Calculations on Nb₂CrFe₂Ru [C2/m, #12] with SCAN+rVV10 (remark: doubtful) yield a computed E_g of 0.0 eV.

With HSE06, we obtain for the (010) surface of PdTeSe [P21/m] (11.7 Å film) a computed E_g of 0.0 eV.

With v2-sregTM, we obtain for Ba2TaS2Se2 [I4/mmm] a computed E_g of 0.0 eV.

With SOGGA, we obtain for the (001) facet of Sc₈Ta [I4/mmm, #139] (9.0 Å thin film) a computed E_g of 0.0 eV.

Calculations on the (001) facet of Ca₂Ni [Cmcm, #63] (6.0 Å thin film) with PBEsol yield a computed E_g of 0.0 eV.

With WC, we obtain for the (110) facet of ordered Sr₀.₅Ca₁.₅Ge [Pmc2₁, #26] (8.5 Å thin film) a computed E_g of 0.4 eV.

With HSE06, we obtain for the (001) facet of ZrIn₂ [I4₁/amd, #141] (13.6 Å thin film) a computed E_g of 0.0 eV.

With HSE06+D3(BJ), we obtain for a sheet of HfTiVSe6 [Cm] (2 layers) a computed E_g of 0.0 eV.